Relaxed structures from a DFT study of N on O's site near the interface of amorphous Al2O3 on amorphous InGaZnO4

They can include metastable forms and reference structures, such as a clean host or a free molecule. Learned potentials proposed many of the starting structures, and made any amorphous part.

A periodic cell (Al52Ga20In20NO157Zn20, net moment 1 μB), relaxed in r2SCAN:
270
Lattice="11 0 0 0 11 0 0 0 25.6374" pbc="T T T"
O 7.59 9.499 0.213
O 0.292 9.932 0.239
Ga 8.303 3.774 0.31
In 2.581 3.969 0.481
O 5.717 7.206 0.648
Zn 6.954 0.268 0.669
Zn 3.559 0.554 0.673
Ga 5.706 5.32 1.071
O 8.975 5.347 1.1
In 3.59 7.53 1.072
O 1.401 7.734 1.125
In 9.423 9.105 1.052
O 5.866 3.24 1.164
In 10.954 6.164 1.163
O 3.85 5.404 1.298
O 3.084 2.221 1.622
O 9.087 2.677 1.598
Zn 10.991 2.906 1.631
O 3.357 9.82 1.577
O 0.413 0.986 1.736
Zn 1.48 9.652 1.844
O 0.931 4.487 2.165
O 5.835 0.293 2.335
O 9.654 7.563 2.538
O 8.81 10.612 2.463
Ga 5.815 2.125 2.562
O 6.406 5.574 2.854
Zn 8.459 5.83 2.967
Ga 10.384 0.315 3.088
O 4.312 7.714 3.083
Ga 2.859 2.045 3.421
Zn 8.852 2.891 3.497
O 0.419 9.746 3.503
In 4.296 9.891 3.469
O 1.06 6.743 3.695
O 7.171 2.088 3.817
O 4.611 2.702 3.863
Ga 1.336 4.898 3.946
Zn 4.996 4.706 3.962
Ga 10.744 8.004 3.979
O 2.92 0.369 4.114
In 7.399 10.926 4.134
O 9.374 4.55 4.261
Zn 2.886 7.135 4.269
In 6.045 7.33 4.296
O 1.633 3.016 4.35
O 10.107 1.479 4.483
O 3.204 5.202 4.522
O 6.041 9.399 4.459
O 7.944 6.897 4.998
Zn 1.632 10.226 5.038
O 2.97 8.851 5.124
Ga 5.745 2.445 5.508
O 6.22 4.255 5.492
O 8.793 10.06 5.475
Zn 0.058 2.994 5.631
O 10.664 8.124 5.783
O 0.837 4.911 5.864
O 6.638 0.907 5.951
In 8.285 4.981 5.97
O 5.058 6.835 6.12
In 2.747 3.961 6.279
In 9.768 0.561 6.488
N 4.159 2.313 6.614
In 8.675 8.238 6.597
Zn 0.293 6.525 6.735
O 0.835 10.748 6.736
In 3.875 8.305 6.932
O 9.659 2.649 7.005
Zn 2.675 0.951 7.175
O 1.404 2.516 7.167
Zn 5.641 5.386 7.35
O 4.132 10.418 7.323
O 9.408 6.287 7.391
O 1.744 7.668 7.604
In 6.354 10.818 7.667
O 7.406 4.432 7.806
O 7.027 8.799 7.784
O 4.003 4.424 7.894
Ga 0.801 9.274 7.881
O 8.443 0.4 8.149
In 8.075 2.548 8.519
Ga 4.429 2.649 8.562
O 10.103 9.023 8.609
O 6.099 1.833 8.708
In 0.226 3.047 8.812
Zn 8.533 5.504 9.026
O 4.178 8.323 9.04
O 3.309 1.131 9.185
Ga 3.864 10.212 9.237
O 5.87 6.099 9.255
O 1.927 9.737 9.348
O 10.949 1.106 9.54
Zn 2.245 7.591 9.576
In 6.291 8.133 9.643
O 9.425 3.801 9.653
O 5.702 10.352 9.813
O 1.689 3.895 10
In 9.361 10.911 9.989
Ga 9.979 7.883 10.126
Zn 1.621 0.471 10.158
O 8.3 7.058 10.22
O 4.516 3.43 10.339
Ga 4.708 5.28 10.4
O 0.478 6.901 10.367
Zn 6.15 1.198 10.587
O 8.085 1.486 10.604
O 3.205 6.413 10.771
Ga 2.874 2.987 11.169
O 9.764 9.351 11.294
In 1.214 5.318 11.596
O 2.172 1.393 11.713
In 9.195 2.838 11.736
O 3.386 9.372 11.817
O 5.447 5.928 12.042
Zn 7.547 6.282 11.98
Ga 4.225 7.517 11.977
O 5.895 8.481 11.967
O 5.217 1.22 12.239
O 10.958 3.683 12.259
O 8.119 4.53 12.39
Zn 5.001 10.324 12.403
O 2.863 4.227 12.506
O 10.125 1.062 12.77
Ga 0.943 1.269 13.055
Ga 9.807 8.943 13.1
O 8.312 7.752 13.213
Ga 2.295 9.129 13.32
O 0.557 8.282 13.407
Zn 4.347 4.885 13.451
O 3.262 7.367 13.508
O 0.626 5.612 13.644
Ga 5.935 2.034 13.686
O 7.79 2.183 13.76
Ga 6.699 8.44 13.765
O 1.539 10.755 13.918
O 5.877 3.837 14.019
Al 0.07 4.002 14.049
Al 7.755 4.062 14.053
O 6.262 10.197 14.062
O 1.007 2.53 14.34
Al 0.669 6.992 14.641
O 9.497 9.935 14.594
In 9.318 1.069 14.785
O 9.448 3.815 14.835
O 7.476 5.589 15.028
O 3.142 9.251 15.1
O 5.75 7.618 15.221
O 4.139 5.71 15.341
Al 3.662 7.525 15.324
O 5.325 1.455 15.376
O 10.223 7.243 15.6
O 1.99 6.797 15.748
Al 1.97 10.45 15.656
Al 6.196 10.936 15.667
O 3.087 3.42 15.831
Al 5.84 5.703 15.825
Al 8.66 6.497 16.036
Al 1.422 2.536 16.085
O 0.678 4.281 16.098
Al 2.462 5.067 16.087
Al 9.848 8.981 16.062
O 7.838 0.315 16.219
O 2.264 1.014 16.311
Al 4.609 2.772 16.411
O 8.204 8.25 16.356
O 0.486 9.674 16.371
O 10.546 1.883 16.469
Al 9.836 3.588 16.66
O 5.758 4.112 16.773
O 5.545 9.76 16.794
Al 6.53 8.229 16.931
O 8.085 2.815 17.23
O 8.937 5.155 17.187
O 3.976 7.676 17.293
O 6.658 6.402 17.365
Al 7.294 4.329 17.62
O 2.743 10.175 17.696
Al 7.908 1.161 17.771
Al 4.205 9.323 17.848
O 4.307 1.95 17.93
O 2.538 5.226 17.858
Al 2.646 1.069 18.148
O 1.551 2.596 18.063
Al 0.998 9.597 18.085
Al 2.747 6.892 18.335
O 10.325 3.526 18.496
O 6.494 0.545 18.643
Al 10.894 1.804 18.638
Al 1.163 4.323 18.631
O 1.387 7.962 18.566
O 10.197 9.108 18.557
O 6.76 8.515 18.711
O 0.881 0.223 18.828
O 9.332 0.825 18.755
O 0.126 5.764 18.882
Al 7.215 6.8 19.143
Al 9.468 5.06 19.211
O 7.481 4.75 19.329
O 8.952 6.847 19.331
Al 10.704 7.452 19.274
Al 5.129 1.526 19.471
O 4.564 9.358 19.632
Al 9.487 10.314 19.655
Al 6.392 9.982 19.789
O 3.346 0.903 19.89
O 3.471 6.757 19.948
O 1.881 4.264 20.342
O 5.961 6.402 20.344
O 0.453 1.935 20.446
O 6.003 2.815 20.451
O 8.001 10.192 20.513
Al 0.982 0.219 20.716
Al 4.857 7.777 20.742
Al 6.166 4.637 20.781
O 2.072 9.774 20.846
O 5.578 0.365 20.878
O 9.784 4.724 20.942
Al 3.765 10.483 20.948
O 0.117 7.492 21.002
Al 2.96 5.49 21.056
O 10.453 10.387 21.083
Al 1.306 3.018 21.474
O 6.213 8.789 21.459
O 4.389 4.586 21.626
Al 6.611 1.671 21.816
Al 0.07 5.798 21.813
Al 1.673 8.19 21.771
O 3.626 8.269 22.005
Al 7.6 9.629 22.139
O 8.277 2.355 22.248
O 1.84 6.299 22.157
O 7.2 4.871 22.296
Al 8.882 4.209 22.387
O 1.01 0.49 22.532
O 2.703 2.474 22.494
O 0.45 3.995 22.638
O 3.876 10.95 22.758
Al 4.155 3.386 22.909
Al 10.618 10.26 22.872
O 6.995 0.117 23.006
O 9.071 9.095 22.991
O 5.622 2.413 23.122
O 9.799 5.957 23.09
Al 2.479 0.875 23.305
O 0.776 8.876 23.274
O 5.037 6.455 23.591
Al 4.158 7.925 23.631
Al 6.591 5.777 23.702
Al 5.358 10.846 23.74
Al 9.291 7.48 23.762
Al 8.717 1.742 23.871
O 10.01 0.549 24.187
O 9.321 3.561 24.203
O 7.591 7.183 24.187
O 5.372 9.14 24.247
Al 0.106 3.959 24.33
O 4.072 3.496 24.676
O 2.841 8.063 24.76
O 2.157 0.553 24.964
Al 5.723 2.661 25.015
Al 1.058 8.414 25.011
O 6.706 4.628 25.09
O 5.204 0.829 25.225
O 7.512 1.967 25.174
O 1.002 5.175 25.209
O 10.276 7.684 25.229
Al 6.573 8.241 25.197
O 0.593 2.597 25.339
Al 0.453 0.763 25.503

A periodic cell (Al52Ga20In20NO157Zn20, charge +5), relaxed in r2SCAN:
270
Lattice="11 0 0 0 11 0 0 0 25.6374" pbc="T T T"
O 0.277 10.08 0.144
Ga 8.362 3.626 0.18
O 7.531 9.519 0.281
In 2.617 3.957 0.537
Zn 3.584 0.422 0.655
O 5.708 7.181 0.722
Zn 6.874 0.281 0.805
In 9.411 9.17 1.014
O 9.049 5.165 1.072
Ga 5.691 5.278 1.067
In 10.957 6.104 1.059
In 3.571 7.545 1.085
O 1.338 7.759 1.108
O 5.737 3.197 1.248
O 3.837 5.41 1.343
O 9.11 2.495 1.506
Zn 10.992 2.646 1.462
O 3.272 9.806 1.699
Zn 1.377 9.762 1.772
O 3.336 2.052 1.887
O 0.968 4.256 2.08
O 0.714 0.978 2.322
O 9.55 7.479 2.424
O 5.693 0.259 2.463
O 8.812 10.614 2.521
Ga 5.241 2.071 2.592
Zn 8.439 5.784 2.813
O 6.457 5.56 2.868
O 4.356 7.698 3.107
Ga 10.334 0.24 3.325
Ga 2.219 1.548 3.267
Zn 8.726 2.854 3.303
O 0.318 9.598 3.451
O 1.024 6.61 3.56
In 4.265 9.844 3.556
O 7.03 2.104 3.682
Ga 1.328 4.798 3.811
Ga 10.651 7.827 3.831
Zn 5.082 4.7 3.909
Zn 2.863 7.066 4.162
In 7.394 10.914 4.172
O 4.553 2.726 4.304
O 9.413 4.388 4.277
O 3.222 5.142 4.29
In 6.115 7.349 4.294
O 2.866 0.272 4.438
O 1.527 2.844 4.376
O 9.899 1.47 4.616
O 6.031 9.399 4.585
O 8.044 6.94 4.974
Zn 1.312 9.604 5.143
O 2.988 8.707 5.158
Ga 6.174 2.508 5.288
Zn 10.754 3.195 5.377
O 6.256 4.315 5.596
O 10.821 8.062 5.635
O 8.84 10.1 5.593
In 2.958 3.628 5.696
O 1.011 4.794 5.82
In 8.387 5.093 5.936
O 6.655 0.933 5.987
O 5.084 6.718 6.105
Zn 3.037 0.441 6.394
In 8.864 8.249 6.639
In 9.919 0.54 6.659
Zn 0.479 6.471 6.663
O 0.962 10.691 6.73
In 3.957 8.219 6.953
O 3.324 2.264 7.143
O 10.163 2.626 7.155
O 9.589 6.243 7.329
O 4.293 10.315 7.343
Zn 5.901 5.454 7.355
O 1.819 7.665 7.595
N 3.544 4.964 7.662
O 7.103 8.656 7.722
In 6.568 10.705 7.66
O 7.594 4.424 7.779
Ga 0.887 9.287 7.976
O 8.551 0.472 8.276
O 2.68 5.342 8.292
O 10.159 8.9 8.471
O 6.074 1.757 8.595
In 8.041 2.541 8.598
Ga 4.33 2.221 8.691
In 0.183 2.991 8.963
Zn 8.751 5.496 9.008
O 4.28 8.221 9.058
O 5.815 5.978 9.207
Ga 4.008 10.067 9.293
O 0.12 0.957 9.369
O 2.004 9.62 9.417
O 3.557 0.85 9.599
Zn 2.226 7.599 9.645
In 6.401 8.059 9.638
O 9.41 3.779 9.728
O 5.91 10.226 9.739
O 1.693 3.879 9.945
O 4.345 3.493 10.068
Ga 9.991 7.912 10.073
Zn 1.733 0.346 10.221
O 8.32 7.026 10.173
O 0.455 6.859 10.344
In 9.486 0.171 10.373
Ga 4.717 5.27 10.49
Zn 6.162 1.003 10.581
O 7.988 1.63 10.624
O 3.206 6.416 10.796
Ga 2.877 2.966 11.179
O 9.769 9.332 11.258
O 2.104 1.437 11.715
In 1.219 5.362 11.661
In 9.114 2.951 11.822
O 3.409 9.39 11.813
Zn 7.575 6.37 12.026
Ga 4.251 7.541 12.002
O 5.914 8.469 11.996
O 5.466 5.919 12.051
O 5.216 1.233 12.212
O 10.947 3.727 12.283
O 10.103 0.998 12.373
O 2.934 4.251 12.433
O 8.11 4.632 12.458
Zn 4.943 10.348 12.543
Ga 0.846 1.228 12.996
Ga 9.811 8.957 13.085
O 8.312 7.806 13.227
Ga 2.268 9.114 13.295
O 0.537 8.256 13.374
Zn 4.353 4.886 13.512
O 3.24 7.367 13.495
Ga 5.981 2.018 13.66
O 7.859 2.199 13.716
O 0.687 5.597 13.696
Ga 6.696 8.47 13.809
O 1.472 10.737 13.858
O 5.889 3.814 13.996
Al 0.02 4.025 14.112
Al 7.718 4.127 14.105
O 6.247 10.233 14.085
O 0.721 2.398 14.359
O 9.506 10.021 14.547
Al 0.644 7.012 14.659
In 9.303 1.118 14.863
O 9.386 3.861 14.879
O 7.424 5.645 15.055
O 3.115 9.28 15.057
O 5.71 7.659 15.24
O 5.33 1.491 15.345
O 4.114 5.73 15.332
Al 3.638 7.556 15.324
O 10.184 7.28 15.585
Al 1.927 10.464 15.611
O 3.026 3.426 15.739
Al 6.172 10.975 15.699
O 1.968 6.83 15.763
Al 5.802 5.776 15.875
O 0.636 4.273 16.041
Al 9.806 9.028 16.031
Al 1.356 2.532 16.074
Al 2.421 5.08 16.053
Al 8.627 6.535 16.057
O 7.823 0.348 16.24
O 2.212 1.025 16.269
Al 4.576 2.816 16.35
O 8.164 8.304 16.323
O 0.447 9.701 16.34
O 10.482 1.905 16.542
Al 9.775 3.62 16.708
O 5.719 4.16 16.768
O 5.514 9.797 16.813
Al 6.509 8.278 16.953
O 8.916 5.201 17.22
O 8.048 2.863 17.258
O 3.947 7.702 17.278
O 6.644 6.448 17.395
Al 7.247 4.379 17.642
O 2.699 10.197 17.668
Al 7.89 1.204 17.793
O 2.482 5.234 17.823
Al 4.16 9.349 17.84
O 4.266 1.975 17.855
Al 0.956 9.618 18.049
Al 2.624 1.083 18.103
O 1.515 2.597 18.051
Al 2.706 6.905 18.296
O 10.312 3.55 18.533
O 10.158 9.12 18.53
O 6.464 0.588 18.635
Al 10.867 1.809 18.648
Al 1.152 4.321 18.644
O 1.355 7.99 18.564
O 6.758 8.557 18.727
O 0.849 0.219 18.848
O 9.299 0.855 18.793
O 0.114 5.767 18.968
Al 7.2 6.841 19.17
Al 9.428 5.066 19.272
Al 10.683 7.478 19.261
Al 5.083 1.583 19.396
O 7.453 4.795 19.355
O 8.944 6.869 19.382
O 4.534 9.397 19.625
Al 9.457 10.319 19.638
O 3.352 0.933 19.837
Al 6.377 10.031 19.77
O 3.443 6.773 19.906
O 1.914 4.25 20.31
O 5.895 2.901 20.392
O 5.935 6.454 20.367
O 0.462 1.906 20.514
O 7.984 10.189 20.524
Al 0.962 0.211 20.724
Al 4.803 7.809 20.721
Al 6.116 4.7 20.791
O 5.578 0.432 20.866
Al 3.804 10.557 20.913
O 9.726 4.69 21.002
Al 2.95 5.508 21.023
O 0.125 7.505 20.997
O 2.104 9.861 20.97
O 10.465 10.351 21.059
Al 1.35 3.032 21.454
O 6.119 8.846 21.471
Al 6.477 1.791 21.716
O 4.352 4.629 21.673
Al 0.034 5.757 21.849
Al 1.698 8.192 21.795
O 3.591 8.171 22.032
O 1.795 6.299 22.107
Al 7.551 9.576 22.113
O 8.15 2.294 22.205
O 7.146 4.851 22.319
O 2.729 2.407 22.436
Al 8.783 4.083 22.395
O 0.526 4.005 22.623
O 3.947 10.896 22.737
O 0.925 0.444 22.826
Al 10.483 10.072 22.793
Al 4.114 3.401 22.931
O 9.002 8.953 22.906
O 7.045 0.067 23.094
O 5.569 2.405 23.133
O 9.853 5.97 23.142
Al 2.58 0.831 23.262
O 0.731 8.816 23.264
Al 8.339 1.325 23.712
O 5.002 6.394 23.721
Al 4.152 7.88 23.656
Al 6.566 5.725 23.759
Al 9.247 7.423 23.798
Al 5.378 10.79 23.782
O 9.773 0.337 23.992
O 9.283 3.604 24.13
Al 0.057 3.876 24.276
O 7.571 7.12 24.28
O 5.369 9.091 24.279
O 4.008 3.434 24.712
Al 0.457 0.661 24.75
O 2.826 8.094 24.781
O 2.273 0.601 24.942
Al 1.037 8.433 25.004
Al 5.689 2.652 25.062
O 6.666 4.538 25.133
O 7.459 1.929 25.16
O 0.439 2.394 25.206
O 1.006 5.024 25.211
O 10.245 7.734 25.247
O 5.212 0.785 25.26
Al 6.559 8.212 25.26

A periodic cell (Al52Ga20In20NO157Zn20, charge +4, net moment 1 μB), relaxed in r2SCAN:
270
Lattice="11 0 0 0 11 0 0 0 25.6374" pbc="T T T"
Ga 8.356 3.654 0.201
O 0.322 10.2 0.151
O 7.497 9.515 0.271
In 2.589 3.785 0.524
Zn 3.609 0.46 0.657
O 5.678 7.125 0.701
Zn 6.857 0.294 0.76
Ga 5.692 5.203 1.016
In 9.408 9.332 0.988
O 8.991 5.245 1.135
In 10.851 6.317 1.13
In 3.533 7.509 1.051
O 1.345 7.89 1.138
O 5.843 3.174 1.156
Zn 10.983 2.474 1.391
O 3.812 5.26 1.449
O 9.12 2.584 1.562
O 3.312 9.803 1.621
Zn 1.397 9.883 1.823
O 3.437 2.041 1.855
O 1.315 3.614 2.279
O 5.789 0.344 2.442
O 9.453 7.678 2.398
O 0.811 0.914 2.452
O 8.835 10.684 2.544
Ga 5.377 2.156 2.584
Zn 8.196 6.027 2.688
O 6.246 5.456 2.848
O 4.108 7.556 3.073
Ga 2.257 1.881 3.301
O 0.689 6.397 3.304
Ga 10.377 0.179 3.378
Zn 8.925 2.833 3.436
Zn 4.244 4.772 3.378
In 4.249 9.796 3.465
O 0.333 9.541 3.593
O 7.176 2.203 3.805
Ga 0.988 4.585 3.814
Ga 10.55 7.811 3.874
O 4.684 2.994 4.065
Zn 2.486 7.121 4.067
In 5.978 7.192 4.135
In 7.263 10.979 4.108
O 6.075 9.256 4.229
O 3.011 0.419 4.348
O 10.093 4.207 4.386
O 2.686 5.253 4.546
O 9.904 1.303 4.719
O 7.986 6.593 4.653
O 1.609 2.899 4.768
O 2.842 8.757 5.016
Zn 1.589 10.188 5.047
Ga 6.183 2.728 5.351
Zn 10.917 2.857 5.694
O 10.528 7.611 5.672
O 5.966 0.885 5.772
In 8.694 5.009 5.793
O 8.329 10.084 5.833
O 5.066 6.918 5.972
Zn 3.948 0.791 6.077
O 5.015 4.113 6.172
In 2.784 4.038 6.319
O 7.595 3.401 6.417
In 9.781 0.369 6.722
In 8.809 8.176 6.749
O 0.655 10.508 6.652
In 3.737 8.216 6.835
O 0.824 4.478 7.035
Zn 0.309 6.33 7.04
O 3.279 2.22 7.207
O 4.363 10.225 7.228
O 10.006 2.399 7.283
N 5.236 4.592 7.417
O 9.154 6.116 7.488
In 6.569 10.605 7.495
Zn 6.029 6.557 7.553
O 1.763 7.593 7.561
O 7.01 8.377 7.771
O 4.041 4.993 7.916
Ga 0.872 9.228 7.93
O 8.451 0.298 8.327
In 8.041 2.485 8.378
O 6.083 1.739 8.506
O 10.161 8.755 8.45
Ga 4.338 2.294 8.697
In 0.188 3.238 8.847
O 4.333 8.161 8.945
Ga 4.039 10.042 9.153
Zn 8.343 5.585 9.273
O 2.04 9.643 9.299
O 0.12 1.149 9.438
O 6.286 6.033 9.405
O 9.19 3.886 9.523
O 3.688 0.806 9.6
Zn 2.331 7.536 9.56
O 5.949 10.225 9.654
In 6.499 8.21 9.904
O 1.704 3.911 10.01
Zn 1.796 0.466 10.052
O 4.454 3.436 10.202
Ga 10.087 7.941 10.157
Ga 4.801 5.273 10.331
O 0.545 6.879 10.329
In 9.537 0.26 10.408
O 8.405 7.188 10.385
Zn 6.145 1.044 10.482
O 7.995 1.669 10.547
O 3.304 6.38 10.723
Ga 2.882 3.01 11.208
O 9.898 9.416 11.27
In 1.226 5.338 11.639
O 2.155 1.424 11.688
In 9.06 2.988 11.746
O 3.407 9.341 11.806
O 5.467 5.915 12.016
Ga 4.243 7.49 11.994
O 5.905 8.489 12.026
Zn 7.542 6.4 12.142
O 5.27 1.212 12.178
O 10.883 3.726 12.237
O 10.079 1.027 12.44
O 2.861 4.24 12.531
O 8.099 4.653 12.459
Zn 4.89 10.372 12.516
Ga 0.869 1.245 12.946
Ga 9.834 9.015 13.09
O 8.314 7.879 13.256
Ga 2.264 9.109 13.279
O 0.536 8.265 13.381
Zn 4.36 4.904 13.466
O 3.233 7.344 13.491
Ga 5.969 2.025 13.634
O 7.839 2.217 13.685
O 0.602 5.607 13.655
Ga 6.699 8.524 13.846
O 1.47 10.745 13.836
O 5.875 3.821 14.007
Al 10.988 4.016 14.064
Al 7.709 4.116 14.099
O 6.213 10.264 14.087
O 0.716 2.402 14.334
Al 0.626 7.001 14.643
O 9.517 10.057 14.557
In 9.326 1.168 14.812
O 9.376 3.834 14.876
O 7.429 5.658 15.036
O 3.094 9.273 15.053
O 5.714 7.672 15.246
O 5.323 1.51 15.333
O 4.12 5.733 15.337
Al 3.623 7.548 15.314
O 10.179 7.296 15.58
Al 1.907 10.471 15.588
Al 6.172 0.004 15.698
O 3.022 3.428 15.748
O 1.956 6.817 15.74
Al 5.808 5.778 15.867
O 0.63 4.281 16.03
Al 9.809 9.042 16.017
Al 1.349 2.542 16.057
Al 2.418 5.079 16.052
Al 8.625 6.551 16.053
O 7.829 0.382 16.214
O 2.195 1.027 16.263
Al 4.584 2.837 16.338
O 8.165 8.327 16.32
O 0.444 9.708 16.353
O 10.495 1.924 16.552
Al 9.793 3.643 16.71
O 5.736 4.171 16.778
O 5.519 9.815 16.812
Al 6.509 8.291 16.947
O 8.925 5.216 17.203
O 8.064 2.877 17.261
O 3.941 7.711 17.269
O 6.664 6.459 17.39
Al 7.276 4.394 17.641
O 2.7 10.212 17.68
Al 7.907 1.216 17.773
O 4.271 1.979 17.839
O 2.481 5.245 17.823
Al 4.157 9.359 17.826
Al 2.623 1.095 18.091
O 1.521 2.616 18.054
Al 0.959 9.624 18.062
Al 2.71 6.912 18.3
O 6.48 0.596 18.627
Al 10.873 1.829 18.631
O 10.31 3.567 18.561
O 1.37 8.001 18.585
O 10.18 9.126 18.572
Al 1.157 4.341 18.664
O 6.773 8.569 18.719
O 9.305 0.87 18.791
O 0.851 0.241 18.851
O 0.126 5.775 19.006
Al 7.23 6.859 19.162
Al 9.46 5.084 19.333
Al 10.706 7.484 19.326
Al 5.087 1.58 19.373
O 7.486 4.788 19.363
O 8.955 6.875 19.417
O 4.55 9.401 19.613
Al 9.475 10.34 19.643
O 3.368 0.932 19.828
Al 6.392 10.041 19.754
O 3.472 6.78 19.898
O 1.939 4.266 20.324
O 5.96 6.461 20.349
O 5.908 2.898 20.368
O 0.48 1.944 20.528
O 7.996 10.194 20.518
Al 0.973 0.248 20.718
Al 4.823 7.814 20.7
Al 6.131 4.707 20.757
O 5.589 0.426 20.859
Al 3.801 10.543 20.901
Al 2.975 5.527 21.026
O 2.097 9.88 20.968
O 9.743 4.739 21.108
O 0.13 7.534 21.056
O 10.466 10.416 21.073
Al 1.371 3.064 21.479
O 6.142 8.832 21.465
O 4.394 4.644 21.647
Al 6.466 1.787 21.683
Al 1.705 8.19 21.793
Al 0.119 5.814 21.901
O 3.621 8.219 22.011
Al 7.582 9.544 22.093
O 8.157 2.229 22.191
O 1.888 6.323 22.151
O 7.171 4.83 22.288
O 2.785 2.423 22.405
Al 8.75 3.967 22.363
O 0.628 4.051 22.689
O 3.961 10.894 22.729
O 0.96 0.487 22.828
Al 10.511 10.072 22.782
Al 4.145 3.433 22.91
O 9.037 8.938 22.891
O 7.054 0.008 23.104
O 5.601 2.426 23.11
Al 2.623 0.869 23.247
O 0.776 8.872 23.289
O 10.164 6.03 23.376
Al 4.146 7.847 23.627
Al 8.324 1.244 23.695
Al 6.606 5.725 23.718
O 5.04 6.387 23.693
Al 9.316 7.444 23.829
Al 5.383 10.735 23.766
O 9.79 0.328 23.977
O 9.248 3.703 24.122
Al -0.001 4.111 24.298
O 7.618 7.111 24.265
O 5.352 9.051 24.286
Al 0.486 0.746 24.678
O 4.042 3.471 24.695
O 2.819 8.028 24.765
O 2.306 0.728 24.936
Al 5.723 2.63 25.009
Al 1.059 8.524 25.028
O 7.506 1.91 25.137
O 0.416 2.482 25.14
O 6.698 4.55 25.085
O 5.227 0.778 25.209
O 10.244 7.871 25.291
Al 6.557 8.175 25.252
O 0.929 5.028 25.511
